Calculated properties

With r2SCAN+rVV10, we obtain for one triplet O2 molecule in amorphous GeSe2 (at one cell's bottleneck, in a ring of 10 Ge and 10 Se atoms, centred 2.5 Å from the nearest atom of the undisturbed glass, closest contact O to Se 2.89 Å) (remark: a learned potential made the glass; the search can miss sites where the gas takes an electron or reacts; the top is approximate, as no saddle converged) a jump distance of 6.4 Å, a largest net atomic displacement in the glass network on barrier crossing of 0.2 Å, a single-hop migration barrier from the shallower site (coarser settings) of 0.44 eV and a ΔE‡ for that one hop from the deeper to the shallower site (coarser settings) of 0.48 eV.